Formula & Space group & Functional & Result \\
\hline
C3H8ClNO4 & P21/c & r2SCAN+rVV10 & ⟨q_Bader⟩(C) 0.04 e; ⟨q_Bader⟩(H) 0.24 e; ⟨q_Bader⟩(O) -1.05 e; ⟨q_Bader⟩(N) -1.14 e; ⟨q_Bader⟩(Cl) 3.30 e \\
RbMnSn2Br8 & P-1 & r2SCAN+U+rVV10 & density of states at the Fermi energy including spin-orbit interaction 0.16 per eV per atom \\